| Formula | Symmetry | Case | Method | Remark | Result |
|---|---|---|---|---|---|
| α-gallium mononitride | - | defect pair of a Fe-on-Ga substitution and a Ge-on-Ga substitution, charge +1, spin 5/2, about Cs symmetry, nucleus: Ga with 4 N at 1.93 to 1.99 Å, 3.18 Å from the atom with the most spin, mean of 2 alike | r2SCAN on HSE06 geometries | - | C_Q(⁶⁹Ga) 12.1 MHz; Voronoi spin population of the atom 0.011 electrons |
| beta-Ga2O3 | C2/m | F on O's site next to Li on Ga's site, charge 0, spin 1/2, on the Ga site with 4 O at a mean 1.84 Å and the O site with 3 Ga at a mean 1.91 Å, about C1 symmetry, nucleus: Ga with 4 O at 1.82 to 1.89 Å, 1.89 Å from the atom with the most spin | r2SCAN on HSE06 geometries | the sign means little, as η is near 1 | C_Q(⁶⁹Ga) -22.1 MHz |